Computed values

Within r2SCAN, an AgBiCu2F8(001) slab (No. 97) (top layer half a plane of Cu, then 4 F) is found to have a specific surface energy of 0.53 J/m^2.
an YbIrIn5(100) slab (No. 123) (top layer half a plane of In, then YbIrIn2) was studied in r2SCAN, where its specific surface energy equals 1.01 J/m^2.
Within r2SCAN, a layered hexagonal MgMoN2(10-11) slab (top layer half a plane of Mg, then Mo) is found to have a specific surface energy of 2.97 J/m^2.
In experiments on Ag (Fm-3m), the mean surface energy is 1.14 J/m² (crystal-vapor). Within r2SCAN, a hcp metallic silver(10-11) slab (top layer Ag, then Ag) is found to have a specific surface energy of 0.97 J/m^2.
Within r2SCAN, a LiSrN(100) slab (No. 131) (top layer half a plane of Sr2N, then Li2N) is found to have a specific surface energy of 0.86 J/m^2.
Within r2SCAN, a GdP5(010) slab (No. 11) (top layer half a plane of GdP, then P) is found to have a specific surface energy of 0.92 J/m^2.
Within r²SCAN+rVV10, a BaCaSiS4(001) slab (No. 11) (top layer Ba, then S) is found to have a specific surface energy of 0.57 J/m^2.
Within r2SCAN, the (011) surface of Ta3W (Immm) (ending in half a plane of Ta over Ta and W) is found to have a specific surface energy of 3.08 J/m^2.
Within r2SCAN, a Ti2GeN(10-10) slab (No. 194) (top layer Ge (out of Ti2Ge), then 2 Ti (out of Ti2Ge) and 2 N) is found to have a specific surface energy of 1.47 J/m^2.
The (10-10) facet of SNAS (Sr3Al3NbSi2O14) (top layer O, then Sr) was studied in r2SCAN, where its specific surface energy equals 1.08 J/m^2.
Within r²SCAN+U, an AgVP2O7(001) slab (No. 14) (top layer 2 O, then P2O, 2 O and O) is found to have a specific surface energy of 1.15 J/m^2.
a Co2(TeO3)F2(010) slab (No. 62) (top layer F, then Co) was studied in r²SCAN+U, where its specific surface energy equals 0.80 J/m^2.
Within r²SCAN+U, an AlTiW2O8(100) slab (No. 2) (top layer 4 O, then AlTiW2) is found to have a specific surface energy of 1.38 J/m^2.
Within r2SCAN, a Ni2In-type Zr2Al(10-10) slab (top layer half a plane of Zr, then ZrAl) is found to have a specific surface energy of 1.95 J/m^2.
Within r²SCAN+U, a MgMn(CO3)2(01-12) slab (No. 148) (top layer half a plane of O, then half a plane of C2O2, half a plane of O and MgMn) is found to have a specific surface energy of 0.81 J/m^2.
Within r2SCAN, a ScHfN2(10-14) slab (No. 166) (top layer ScHfN2, then ScHfN2) is found to have a specific surface energy of 1.55 J/m^2.
Within r2SCAN, a CaSiTeO6(11-20) slab (No. 149) (top layer O, then O and O) is found to have a specific surface energy of 1.46 J/m^2.
a CaMnSb2(001) slab (No. 129) (top layer half a plane of Sb, then Ca) was studied in r²SCAN+rVV10, where its specific surface energy equals 0.94 J/m^2.
Within r²SCAN+rVV10, a BiAuCl6(101) slab (No. 2) (top layer Cl, then Cl and 4 Cl) is found to have a specific surface energy of 0.19 J/m^2.
a quadruple perovskite ErCu3Fe4O12(100) slab (top layer half a plane of Fe, then 2 O) was studied in r²SCAN+U, where its specific surface energy equals 1.82 J/m^2.
Within r²SCAN+rVV10, the (010) surface of UO2Br (Cmcm) (ending in Br over UO) is found to have a specific surface energy of 0.12 J/m^2.
a MgFe(CO3)2(011) slab (No. 2) (top layer 2 O, then MgFeC2O2) was studied in r²SCAN+U, where its specific surface energy equals 0.57 J/m^2.
Within r²SCAN+rVV10, a γ-indium sesquiselenide(10-10) slab (top layer Se, then half a plane of Se, 2 In, half a plane of Se and Se) is found to have a specific surface energy of 0.50 J/m^2.
a TaV2C(100) slab (No. 63) (top layer TaV2C, then TaV2C) was studied in r2SCAN, where its specific surface energy equals 3.26 J/m^2.
Within r²SCAN+rVV10, a K4ZnBi2(010) slab (No. 20) (top layer half a plane of K, then K2Zn) is found to have a specific surface energy of 0.28 J/m^2.
an Y3ZrN4(201) slab (No. 65) (top layer Y3ZrN4, then Y3ZrN4) was studied in r2SCAN, where its specific surface energy equals 1.21 J/m^2.
Within r²SCAN+rVV10, the (0001) surface of 1T-VS2 (P-3m1) (ending in S over V) is found to have a specific surface energy of 0.20 J/m^2.
Within r²SCAN+U+rVV10, the (100) facet of caesium tetrachloroferrate(III) (No. 62) (top layer Cl, then Cs) is found to have a specific surface energy of 0.20 J/m^2.
a Sr5As4(001) slab (No. 64) (top layer 2 Sr, then As) was studied in r²SCAN+rVV10, where its specific surface energy equals 0.68 J/m^2.
an In2SbAs(001) slab (No. 122) (top layer half a plane of In, then SbAs) was studied in r²SCAN+rVV10, where its specific surface energy equals 0.75 J/m^2.
The (210) surface of MoRuP (Pnma) (ending in P over Mo) was studied in r2SCAN, where its specific surface energy equals 2.10 J/m^2.
Within r2SCAN, a Zn3BeO4(010) slab (No. 31) (top layer O, then Zn) is found to have a specific surface energy of 1.15 J/m^2.